crystal  symmetry  functional  result
LiNdP4N8  Pnma  DFT (r2SCAN)  average on-site force constant of Li 78 N/m; average on-site force constant of Nd 162 N/m; average on-site force constant of P 778 N/m; average on-site force constant of N 444 N/m
ZrGeSb  P4/nmm  DFT (r2SCAN)  average on-site force constant of Zr 174 N/m; average on-site force constant of Ge 106 N/m; average on-site force constant of Sb 115 N/m
Sr3IrO6  R-3  DFT (r2SCAN)  average on-site force constant of Sr 130 N/m; average on-site force constant of Ir 701 N/m; average on-site force constant of O 174 N/m
MnMoO3(SeO3)·H2O  P-1  r²SCAN+U  average on-site force constant of Mn 130 N/m; average on-site force constant of Mo 763 N/m; average on-site force constant of H 256 N/m; average on-site force constant of Se 542 N/m; average on-site force constant of O 289 N/m
HgCo(SCN)4  I-4  DFT (r2SCAN)  average on-site force constant of Hg 69 N/m; average on-site force constant of Co 233 N/m; average on-site force constant of C 769 N/m; average on-site force constant of N 653 N/m; average on-site force constant of S 219 N/m
Na2AgF4  P21/c  DFT (r2SCAN)  average on-site force constant of Na 62 N/m; average on-site force constant of Ag 237 N/m; average on-site force constant of F 87 N/m
Ca(OH)Cl  P63mc  DFT (r2SCAN)  average on-site force constant of Ca 118 N/m; average on-site force constant of O 354 N/m; average on-site force constant of H 280 N/m; average on-site force constant of Cl 53 N/m
Ca2HfSnO6  P21/c  DFT (r2SCAN)  average on-site force constant of Ca 122 N/m; average on-site force constant of Hf 388 N/m; average on-site force constant of Sn 435 N/m; average on-site force constant of O 193 N/m
Tl6SeI4  P4/mnc  r²SCAN+rVV10  average on-site force constant of Tl 27 N/m; average on-site force constant of Se 61 N/m; average on-site force constant of I 31 N/m
In2CrTiF8  P-1  r²SCAN+U+rVV10  average on-site force constant of In 42 N/m; average on-site force constant of Cr 432 N/m; average on-site force constant of Ti 339 N/m; average on-site force constant of F 113 N/m
Sr2BiIn3O8  R3m  DFT (r2SCAN)  average on-site force constant of Sr 147 N/m; average on-site force constant of Bi 249 N/m; average on-site force constant of In 243 N/m; average on-site force constant of O 148 N/m
Ni2Te3O8  C2/c  r²SCAN+U  average on-site force constant of Ni 187 N/m; average on-site force constant of Te 424 N/m; average on-site force constant of O 211 N/m
Sr2WN3  P-1  DFT (r2SCAN)  average on-site force constant of Sr 98 N/m; average on-site force constant of W 689 N/m; average on-site force constant of N 224 N/m
BaAg2SnSe3S  P1  r²SCAN+rVV10  average on-site force constant of Ag 56 N/m; average on-site force constant of Ba 53 N/m; average on-site force constant of Sn 208 N/m; average on-site force constant of Se 103 N/m; average on-site force constant of S 104 N/m
NaYMgWO6  P21  DFT (r2SCAN)  average on-site force constant of Na 56 N/m; average on-site force constant of Y 222 N/m; average on-site force constant of Mg 168 N/m; average on-site force constant of W 712 N/m; average on-site force constant of O 229 N/m
K2FeP2O7  P-421m  r²SCAN+U  average on-site force constant of K 43 N/m; average on-site force constant of Fe 186 N/m; average on-site force constant of P 1010 N/m; average on-site force constant of O 347 N/m
SrYAuTe3  P21/m  r²SCAN+rVV10  average on-site force constant of Sr 59 N/m; average on-site force constant of Y 102 N/m; average on-site force constant of Au 34 N/m; average on-site force constant of Te 86 N/m
Ag2CuFeO4  P2/m  r²SCAN+U  average on-site force constant of Ag 144 N/m; average on-site force constant of Cu 269 N/m; average on-site force constant of Fe 225 N/m; average on-site force constant of O 191 N/m
6H-ZnSe  P63mc  DFT (r2SCAN)  average on-site force constant of Zn 99 N/m; average on-site force constant of Se 140 N/m
LaTi3O7  P21/m  r²SCAN+U  average on-site force constant of La 150 N/m; average on-site force constant of Ti 316 N/m; average on-site force constant of O 189 N/m
EuMoO4  I41/a  DFT (r2SCAN)  average on-site force constant of Eu 116 N/m; average on-site force constant of Mo 801 N/m; average on-site force constant of O 205 N/m
ordered Mg2.5Zn0.5N2  Pmmn  DFT (r2SCAN)  average on-site force constant of Mg 175 N/m; average on-site force constant of Zn 151 N/m; average on-site force constant of N 197 N/m
V2Si4O11  P-1  r²SCAN+U  average on-site force constant of V 288 N/m; average on-site force constant of Si 767 N/m; average on-site force constant of O 360 N/m
Ag2MnGaSe4  I-4  r²SCAN+rVV10  average on-site force constant of Ag 59 N/m; average on-site force constant of Mn 121 N/m; average on-site force constant of Ga 141 N/m; average on-site force constant of Se 119 N/m
SrAl2C2  P-3m1  DFT (r2SCAN)  average on-site force constant of Sr 115 N/m; average on-site force constant of Al 232 N/m; average on-site force constant of C 197 N/m
Cs2Pb2O3  I213  r²SCAN+rVV10  average on-site force constant of Cs 43 N/m; average on-site force constant of Pb 199 N/m; average on-site force constant of O 111 N/m
NaTl2MoF6  Fm-3m  r²SCAN+U  average on-site force constant of Na 72 N/m; average on-site force constant of Tl 26 N/m; average on-site force constant of Mo 442 N/m; average on-site force constant of F 91 N/m
Ga4GeSb2Se  I-42m  r²SCAN+rVV10  average on-site force constant of Ga 129 N/m; average on-site force constant of Ge 169 N/m; average on-site force constant of Sb 166 N/m; average on-site force constant of Se 101 N/m
Tb2TiO5  Pnma  DFT (r2SCAN)  average on-site force constant of Tb 222 N/m; average on-site force constant of Ti 493 N/m; average on-site force constant of O 202 N/m
TeO2  P-1  r²SCAN+rVV10  average on-site force constant of Te 377 N/m; average on-site force constant of O 189 N/m
NiAs-type RhTe  -  DFT (r2SCAN)  average on-site force constant of Rh 92 N/m; average on-site force constant of Te 130 N/m
BaCuScTe2Se  Cmcm  r²SCAN+rVV10  average on-site force constant of Ba 64 N/m; average on-site force constant of Cu 54 N/m; average on-site force constant of Sc 84 N/m; average on-site force constant of Te 95 N/m; average on-site force constant of Se 100 N/m